Simulation summary

ωB97X-D3(BJ) run on gaseous Ru(acac)2(cod)⁻, doublet, anion of: bis(acetylacetonato)(1,5-cyclooctadiene)ruthenium finished: E_ZPE = 11.126 eV
ωB97X-D3(BJ) run on gaseous Zn(dmp)2⁺, doublet, cation of: bis(3-dimethylaminopropyl)zinc finished: E_ZPE = 9.189 eV
ωB97X-D3(BJ) run on gaseous Pd(OH)(dmap), name: (1-dimethylamino-2-propoxo)(hydroxo)palladium finished: E_ZPE = 5.117 eV
ωB97X-D3(BJ) run on gaseous V(SiMe3)Cl3⁻, triplet, anion of: trichloro(trimethylsilyl)vanadium finished: E_ZPE = 3.126 eV